DFT results

RuSi [Pm-3m], dissolved K, rich limits set by the pure elements or spontaneous vacancies, ignoring other compounds by PBEsol on r2SCAN geometries (remark: the same calculation in r2SCAN missed its lab check; may not be converged with the cell's size; this route is in doubt) => equilibrium activation energy Q for diffusion via Ru vacancies in the Ru-rich limit, measured from its lowest-energy site 7.54 eV, activation energy for Si-vacancy-mediated diffusion at equilibrium under Ru-rich conditions, referenced to the most stable site 2.17 eV, activation energy for Ru-vacancy-mediated diffusion at equilibrium under Si-rich conditions, referenced to the most stable site 4.78 eV, equilibrium activation energy Q for diffusion via Si vacancies in the Si-rich limit, measured from its lowest-energy site 3.09 eV
RuAl [Pm-3m], dissolved V, rich limits set by the pure elements or spontaneous vacancies, ignoring other compounds by optB86b-vdW on r2SCAN geometries (remark: the same calculation in r2SCAN missed its lab check; this route is in doubt) => equilibrium activation energy Q for diffusion via Ru vacancies in the Ru-rich limit, measured from its lowest-energy site 5.26 eV, activation energy for Al-vacancy-mediated diffusion at equilibrium under Ru-rich conditions, referenced to the most stable site 5.90 eV, activation energy for Ru-vacancy-mediated diffusion at equilibrium under Al-rich conditions, referenced to the most stable site 2.00 eV, equilibrium activation energy Q for diffusion via Al vacancies in the Al-rich limit, measured from its lowest-energy site 7.67 eV